a single Co adatom on two layers of pseudomorphic W on Ta(110) was studied in DFT-PBEsol (remark: the same calculation in r2SCAN+rVV10 missed its lab check on metal adatoms; the added element's arrangement is assumed), where its Ead, free-atom reference (negative for exothermic adsorption) equals -5.310 eV. an individual titanium atom adsorbed on the (111) surface of aluminum under an equibiaxial compressive strain of 3% was studied in DFT-PBEsol (remark: the same calculation in r2SCAN+rVV10 missed its lab check on metal adatoms; functionals disagree on its spin), where its Ead, free-atom reference (negative for exothermic adsorption) equals -3.821 eV.